Simulation summary

compound, space group, functional, result, measured
Y₃RhPt₂Sn₃, P6̄2m, r²SCAN, imaginary part of the interband dielectric function at 3 eV 18; imaginary part of the interband dielectric function at 5 eV 8.6, -
CsCaI₂Br, P4/mmm, r²SCAN+rVV10, energy above the convex hull 22 meV per atom; E_coh 3.44 eV/atom; density 3.97 g/cm³; formation energy per atom including spin-orbit coupling -1.956 eV/atom, "CsCaI2Br (phase not stated): density = 3.9 g/cm³ (single crystal, Eu-doped)"
KScF₄, C2/m, r²SCAN+SOC, SOC-induced valence-band spin splitting 0.00 meV; k-linear spin-splitting coefficient of the valence band 0.00 eV Å; conduction-band spin splitting Δc 0.00 meV; linear spin-splitting coefficient of the conduction band 0.00 eV Å, -
AgGa, Pnma, r²SCAN, elastic stiffness constant C11 127 GPa; elastic stiffness constant C12 72.8 GPa; elastic stiffness constant C13 58.2 GPa; elastic stiffness constant C22 102 GPa; elastic stiffness constant C23 67.3 GPa; elastic stiffness constant C33 148 GPa, -
Na₂Ni₂TiS₄, C2/m, r²SCAN, Ni 3d partial density of states at the Fermi level per eV per Ni atom 0.95; Ti 3d partial density of states at the Fermi level per eV per Ti atom 0.46; S 3p partial density of states at the Fermi level per eV per S atom 0.23, -
FrVTeO₆, Imma, r²SCAN shifted to the HSE06 gap, "energy at which direct absorption first reaches 1 per micrometre 2.97 eV; calculated absorption onset relative to the band gap 0.12 eV; energy at which direct absorption first reaches 10 per micrometre 3.15 eV; α_dir(589 nm) 0.00 per μm; ideal solar cell efficiency η (thickness L = 0.5 μm, direct absorption) 5.0 %", -
Cs₂KRuO₄, I4̄, r²SCAN, magnetic moment per atom 0.00 Bohr magnetons per atom, -
CsRbMgPb, P2₁/m, r²SCAN, me* along b 0.12 m_0; electron effective mass me* at 5° from a 0.14 m_0; electron effective mass at 5° from the normal to the ab plane 0.21 m_0, -
Ho₂CuGe₄O₁₂, P1̄, r²SCAN+U, paramagnetic Curie temperature θp with 4f moments omitted -0.71 K, -
Ag₂Zn₂Al, C2/c, r²SCAN, elastic stiffness constant C44 35.1 GPa; elastic stiffness constant C55 41.6 GPa; elastic stiffness constant C66 51.1 GPa; elastic stiffness constant C15 -6.4 GPa; elastic stiffness constant C25 -3.3 GPa; elastic stiffness constant C35 -6.5 GPa, -
Pa₆C₅H, C2/m, r²SCAN, real part of the dielectric function at 633 nm 4.9; imaginary dielectric function ε2(633 nm) 18, -
K₂Cd₂Ge₂O₇, P3̄1m, r²SCAN, volume 14.0 Å3/atom, -
YRhIrGa₂, I4̄m2, r²SCAN, reflectivity at 450 nm 48 %; reflectivity at 550 nm 55 %; reflectivity at 633 nm 52 %; reflectivity at 650 nm 52 %, -
Ni₂ZrTe₃, C2/m, r²SCAN, Bader partial charge averaged over Ni sites 0.00 e; Bader partial charge averaged over Zr sites 1.67 e; Bader partial charge averaged over Te sites -0.56 e, -
Ta₂NbC₂, C2/c, r²SCAN, bulk modulus B0 256 GPa, -
ordered Sc₂Mg₀.₅Zn₂.₅, P4/mmm, r²SCAN, Sc 3d partial density of states at the Fermi level per eV per Sc atom 1.20; Zn 3d partial density of states at the Fermi level per eV per Zn atom 0.017, -